Formula, Method, Ideal work of separation [J/m2], Minimum distance across the interface d_min [Å], Contact potential difference (CPD) [eV]
hexagonal Nb₃Te₄(101̄0)/fcc Ag(100) junction, r²SCAN+rVV10, 1.22, 2.74, -0.772